Simulation summary

At the r2SCAN+rVV10 level, HfO2 (polar orthorhombic, No. 29) doped with Sr and Mo on 6.25% and 6.25% of the cation sites respectively (stress-free, one quasi-random Hf28Sr2Mo2O64 cell) shows an effective coordination of Sr atoms of 6.8, an average bond distance of Sr to its bonded neighbors of 2.385 Å, an effective coordination of Hf atoms of 6.6, an average bond distance of Hf to its bonded neighbors of 2.128 Å, an effective coordination of Mo atoms of 5.9 and an average bond distance of Mo to its bonded neighbors of 1.953 Å. According to optB88-vdW//rev-vdW-DF2, the step CH3CH2OH* → CH3CHOH* + H* on DMBD-precovered Ru(0001) (1.3 DMBD/nm²) (1.59 nm² cell, dmbd: 2,3-dimethylbutadiene) (remark: the same calculation in rev-vdW-DF2 missed its lab check on clean surfaces' barriers) has a transition-state energy relative to the adsorbed reactant of 0.84 eV and an activation barrier for the back reaction starting from separately adsorbed products of 0.84 eV. At the r2SCAN on HSE06 geometries level, a substitutional Ni dopant (NiC) in C (Fd-3m) (charge +1, spin 1/2, about C2v symmetry, nucleus: C with 3 C at 1.47 to 1.52 Å and 1 Ni at 1.75 Å, 1.75 Å from the atom with the most spin, mean of 2 alike) (remark: in a test radical the isotropic part was over 25% off the all-electron value) shows a ¹³C Fermi contact term a of 48.0 MHz and a dipolar ¹³C hyperfine coupling constant T (A∥ = a_iso + 2T) of 29.0 MHz. According to harmonic transition-state theory on optB88-vdW//rev-vdW-DF2, the reaction Al(C2H5)(EtCp)* → Al(EtCp)* + C2H5* on Al/Ru-terminated RuAl(110) (remark: the same calculation in rev-vdW-DF2 missed its lab check on barriers; an adsorbate's ring lies on the surface, and has nearly left its metal) has a log₁₀ of the forward rate constant k_f (s⁻¹) at 200 °C of 6.3, a log₁₀ of the forward rate constant k_f (s⁻¹) at 300 °C of 7.2 and a log₁₀ of the forward rate constant k_f (s⁻¹) at 400 °C of 7.9.